Computed values

[DFT (r2SCAN)] tetragonal Fe3Co4Pt [P4/mmm]: electron occupation of the 3d subshell per iron atom = 6.7, DOS-weighted average of E − EF over occupied Fe 3d states = -3.27 eV, electron occupation of the 3d subshell per cobalt atom = 7.8, DOS-weighted average of E − EF over occupied Co 3d states = -2.74 eV, electron occupation of the 5d subshell per platinum atom = 9.0, DOS-weighted average of E − EF over occupied Pt 5d states = -4.19 eV
[DFT (r2SCAN)] monoclinic Pb4ZnTiNb2O12 [Pm]: electron occupation of the 3d subshell per titanium atom = 2.0, occupied Ti 3d band center relative to the valence band maximum = -4.42 eV, electron occupation of the 4d subshell per niobium atom = 2.6, occupied Nb 4d band center relative to the valence band maximum = -5.14 eV, electron occupation of the 2p subshell per oxygen atom = 4.9, occupied O 2p band center relative to the valence band maximum = -3.64 eV
[DFT (r2SCAN)] tetragonal V2B [I4/mcm]: electron occupation of the 3d subshell per vanadium atom = 3.9, DOS-weighted average of E − EF over occupied V 3d states = -1.95 eV, electron occupation of the 2p subshell per boron atom = 2.7, DOS-weighted average of E − EF over occupied B 2p states = -3.44 eV
[DFT (r2SCAN)] hexagonal La2NiSi3 [P6/mmm]: electron occupation of the 3p subshell per silicon atom = 2.9, DOS-weighted average of E − EF over occupied Si 3p states = -3.02 eV
[DFT (r2SCAN)] Sr2CuO3 [Immm]: electron occupation of the 3d subshell per copper atom = 9.3, occupied Cu 3d band center relative to the valence band maximum = -2.94 eV, electron occupation of the 2p subshell per oxygen atom = 5.3, occupied O 2p band center relative to the valence band maximum = -2.67 eV
[DFT (r2SCAN)] ZrCoC [P-62m]: electron occupation of the 4d subshell per zirconium atom = 3.0, DOS-weighted average of E − EF over occupied Zr 4d states = -3.52 eV, electron occupation of the 3d subshell per cobalt atom = 7.8, DOS-weighted average of E − EF over occupied Co 3d states = -2.50 eV, electron occupation of the 2p subshell per carbon atom = 3.4, DOS-weighted average of E − EF over occupied C 2p states = -4.14 eV
[DFT (r2SCAN)] trigonal AgUNbO6 [P-31c]: electron occupation of the 4d subshell per niobium atom = 2.5, occupied Nb 4d band center relative to the valence band maximum = -4.40 eV, electron occupation of the 2p subshell per oxygen atom = 4.6, occupied O 2p band center relative to the valence band maximum = -3.24 eV
[r2SCAN+rVV10] orthorhombic SnSb [Cmcm]: electron occupation of the 5s subshell per tin atom = 1.5, DOS-weighted average of E − EF over occupied Sn 5s states = -7.01 eV, electron occupation of the 5p subshell per tin atom = 2.4, DOS-weighted average of E − EF over occupied Sn 5p states = -3.14 eV, electron occupation of the 5s subshell per antimony atom = 1.7, DOS-weighted average of E − EF over occupied Sb 5s states = -9.20 eV